First-principles data

| compound | symmetry | case | theory | average volume per atom [Å3/atom] |
|---|---|---|---|---|
| PdAl2 | Fm-3m | -1% biaxial strain in the (110) plane | HSE06 | 17 |
| AlB5N5P | P-6m2 | - | rev-vdW-DF2 | 12 |